First-principles data

Within r2SCAN meta-GGA, Ni diffusion by exchange with a vacancy in tetragonal dititanium nitride (P4₂/mnm, No. 136) (substituting for Ti, as a complex with a vacant Ti site) is found to have a local magnetic moment on Ni in the transition state of 0.0 Bohr magnetons, a V_rel (saddle point) of -5.9 Å3 and a shortest Ni–N separation in the transition-state geometry of 1.95 angstrom.
A Ni substitutional in hexagonal zirconium (P6₃/mmc, No. 194) was studied in r2SCAN meta-GGA, where its Ni magnetic moment equals 0.0 Bohr magnetons, its defect relaxation volume equals -15.5 Å3 and its shortest Ni-Zr interatomic distance equals 3.03 angstrom.